Compound & Space group & Functional & non-f band gap (PBEsol, valence from the Hubbard-I limit) [eV] \\
\hline
double perovskite Ba2EuO6Sb & - & PBEsol & 3.9 \\
hexagonal GdPPt & P-6m2 & PBEsol & 0.0 \\
tetragonal Eu2PdTl & P4/mmm & PBEsol & 0.0 \\
orthorhombic GePtU & Imm2 & PBEsol & 0.0 \\
SmAsTe & Pnma & PBEsol & 0.0 \\
CaEuNH & R-3m & PBEsol & 2.0 \\
trigonal O2SYb2 & P-3m1 & PBEsol & 3.0 \\
trigonal CCe2N2O2 & P-3m1 & PBEsol & 3.5 \\
tetragonal BiOSm & P4/nmm & PBEsol & 0.0 \\
tetragonal Eu2OSb2Sr2 & I4/mmm & PBEsol & 0.7 \\
hexagonal AsPtU & P6_3/mmc & PBEsol & 0.0 \\
tetragonal CuP2Sm & I4/mmm & PBEsol & 0.0 \\